DFT results

Compound  Symmetry  Functional  Debye temperature ΘD from the average sound velocity [K]
monoclinic Zr₂NiGe  P2₁/m, no. 11  PBEsol  368.5
monoclinic InGa₂PSb₂  Cm, no. 8  PET-MAD-S 1.6 (machine-learned potential)  259.8